When an O atom (neighbours Zn at 1.86 Å (which has 3 O), Ga at 1.90 Å (4 O), Ga at 1.90 Å (4 O); 3.92 Å from the defect) at an O vacancy (charge +2; the missing O was bonded to 2 Ga and 1 Zn; nearest metals Ga at 2.0 Å, Ga at 2.3 Å, Zn at 2.5 Å, Ga at 3.1 Å and Ga at 3.4 Å) in a-Ga-Zn-O (cation ratio Ga:Zn = 2:1) is calculated with LAK on r²SCAN geometries (remark: such values missed their lab check; a learned potential made the glass; includes a lasting rearrangement of the glass), the oxygen-17 quadrupolar coupling C_Q is 4.63 MHz and the electric field gradient asymmetry parameter is 0.40. When a Ga atom (bonded to 4 O; 2.76 Å from the defect) at interstitial H (charge +1; as a hydroxyl; nearest metals Ga at 2.6 Å, Ga at 2.6 Å, In at 2.7 Å, Zn at 2.8 Å and Ga at 2.8 Å) in In-Ga-Zn oxide (amorphous, 2:3:1 metal atomic ratio) is calculated with r2SCAN (remark: not checked against measurements; a learned potential made the glass; includes a lasting rearrangement of the glass; without the cell's charged background, about 0.2 eV higher per unit of positive charge; with the core hole its sign may differ), the Ga 1s BE shift (initial state only) vs. mean Ga BE of the defect-free film is -0.11 eV and the ΔE_B(Ga 1s, initial state) with respect to the same site in the defect-free cell is 0.11 eV. When the gas-phase dissociation Hf(NiPr2)(OMe)3⁻ → Hf(OMe)3 + NiPr2⁻ is calculated with ωB97M-V//ωB97X-D3(BJ) (remark: not checked against measurements; the ion is at best metastable), the reaction energy for dissociation at 0 K is 2.55 eV. We ran ωB97M-V/C-PCM//B3LYP-D4 on the aqueous cleavage of the Ge-Si bond of Ge(OH)F2-SiH3 (a cluster model of SiGe) by HF2⁻ (3 further explicit waters, etchant at 1 mol/L, associative path) (remark: this method missed its lab check) and found that its reactant-complex free energy at 25 °C, referenced to the free reactants is 14.4 kJ/mol, its Gibbs free energy of the first intermediate (adduct) relative to the separated reactants at 25 °C is -3.6 kJ/mol, its G(INT2, adduct) − G(separated reactants) at 25 °C is 42.9 kJ/mol, its Gibbs energy ΔG at 25 °C of transition state 3 (germanium–silicon bond cleavage accompanied by hydrogen transfer) referenced to infinitely separated reactants is 141.7 kJ/mol and its G(product complex) − G(separated reactants) at 25 °C is -37.1 kJ/mol.